Calculated properties

HSE06 on r2SCAN geometries predicts that an O atom (bonded to 1 In, 1 Ga and 2 Zn at 1.87 to 2.48 Å) in low-density a-InGaZnO4 (ρ = 5.53 g/cm³) (quenched, defect-free, sample ID 2) (remark: such values missed their lab check; a learned potential made the glass) has a quadrupole coupling C_Q of ¹⁷O of 3.43 MHz.